First-principles data

Within r2SCAN shifted to the HSE06 gap, TlIn3S5 (C2/m, No. 12) is found to have a principal index of refraction at λ = 589 nm with vibration direction 48° from c of 2.80, a refractive index n_b at 589 nm of 2.83 and a refractive index at 589 nm for light polarized at 16° to a of 2.87.